Simulation summary

formula  system  theory  remark  result
amorphous Ta2O5 with 4.7 OH per nm²  MoO2Cl2 adsorbed on a full inhibitor layer of acetic acid (bound by AcOH + OH* → C2H3O2* + H2O; 3.9 per nm²), less one molecule per cell,, 1.27 nm² cell  ωB97M-V//r²SCAN+rVV10  not checked against measurements; one patch of a glass that a learned potential made; the slab has a lower form  molecular adsorption energy (negative if bound) -1.81 eV
amorphous In-Ga oxide (In:Ga = 2:1)  O atom (bonded to 4 In; to 3 In without the defect; 3.36 Å from the defect) at an O vacancy (charge +2; the missing O was bonded to 3 In and 1 Ga; nearest metals Ga at 2.1 Å, In at 2.2 Å, In at 2.6 Å, In at 2.6 Å and Ga at 3.3 Å)  r²SCAN  not checked against measurements; a learned potential made the glass; without the cell's charged background, about 0.2 eV higher per unit of positive charge; with the core hole its sign may differ  initial-state O 1s binding-energy shift (relative to its element's mean in the defect-free film) 0.78 eV; initial-state O 1s binding-energy shift (relative to the same atom without the defect) 0.47 eV
the aqueous oxidation of the Si-Si bond of SiH(GeH3)(SiH3)-SiH3 (a cluster model of SiGe) by HO2⁻  3 further explicit waters, etchant at 1 mol/L, multistep oxidation  LC-ωPBE-D3(BJ)/SMD//B3LYP-D4  this method missed its lab check; the change with temperature is unreliable  log10 of the Eyring rate per bond in s⁻¹ (80 °C, 1 mol/L of etchant) 0.9
bare Cu(111)  HfCl4 adsorbed on a full inhibitor layer of pyridine (bound by pyridine → C5H4N* + ½ H2; 4.7 per nm²), 1.48 nm² cell, gas at 10 Pa  transition-state theory on optB88-vdW//r²SCAN+rVV10  not checked against measurements; with estimated vibrations  log10 of the equilibrium fractional coverage by the intact molecule, ignoring reactions (250 °C) -8.7
a free-standing (001) film of 6 cation layers cut from polar orthorhombic (Pca21) Hf0.5Zr0.5O2  polar axis c, Hf and Zr in alternate planes, with 1 × (O replaced by NH) on each face per 26 Å² cell, faces named by its polarization as cut  r²SCAN on r²SCAN+rVV10 geometries  not checked against measurements; the film left that phase as it relaxed, and what it became depends on the search; rough, as the bare film leaves this phase  energy change from the bare film (per O replaced by NH, taking up NH3 and giving off H2O, negative if favorable) 0.964 eV
zinc-blende Si<sub>0.5</sub>Ge<sub>0.5</sub>  vacancy–P defect pair (V<sub>Si</sub>–P<sub>Ge</sub>), ordered alloy, lowest-energy configuration for each charge state  HSE06  a charge isn't stable at this strain; not checked against measurements  change in formation energy at -2% biaxial strain in the (001) plane in the most favourable orientation (charge +1, Fermi level at the valence band top) -346 meV
layered hexagonal phase of Ga<sub>0.75</sub>Sc<sub>0.25</sub>N with a lanthanum cation fraction of 16.7%, constrained to stay flat  σ = 0, single SQS configuration, Ga<sub>28</sub>Sc<sub>12</sub>La<sub>8</sub>N<sub>48</sub>  PBEsol  the same calculation in HSE06 missed its lab check  calculated band gap (counting any defect levels) 1.16 eV
gaseous Mo(PF3)4  name: tetrakis(trifluorophosphine)molybdenum  ωB97M-V//ωB97X-D3(BJ)  -  change in the cation's energy on relaxing from the neutral's geometry -0.76 eV; change in the anion's energy on relaxing from the neutral's geometry -0.37 eV
tetragonal (P42/nmc) ZrO2 with Sc on 6.25% of the cation sites and compensating vacancies on 1.56% of the O sites  clamped to the polar phase's (111) plane at 0% biaxial strain, in its own lowest orientation, one quasi-random Zr30Sc2O63 cell  r²SCAN+rVV10  -  mean Bader charge of Sc 2.12 e; mean Bader charge of Zr 2.69 e; mean Bader charge of O -1.35 e
single B_Si defect 5.6 Å beneath the Si-terminated ZrSi<sub>2</sub>(021) surface  axes c < a < b  r²SCAN+rVV10 on rescaled rev-vdW-DF2 geometries  the same calculation in rev-vdW-DF2 missed its lab check on pure metals  substitution energy (B taken from gaseous BH3 minus 3/2 H2, Si returned to solid Si) -0.48 eV
an intermediate of the gas-phase reaction WCl5 + Si(OCH3)(OSiH3)3 → W(OSi(OSiH3)3)Cl4 + CH3Cl  doublet, whose only reacting bonds are the old W-Cl and the new W-O; second reactant: a molecular model of a methoxy group; surface modeled: silica  PBE0-D3(BJ)//ωB97X-D3(BJ)  not checked against measurements; strong spin-orbit coupling is left out  enthalpy at 298 K relative to the separated reactants 46.2 kJ/mol
the gas-phase dissociation CoClBr → CoBr + Cl  -  B2GP-PLYP-D3(BJ)//ωB97X-D3(BJ)  not checked against measurements; spin-contaminated; an electronic state is unsure  bond dissociation energy at 0 K 4.60 eV